Simulation summary

- PCl₅ in P4/nmm: HSE06+D3(BJ) computed E_gap 2.6 eV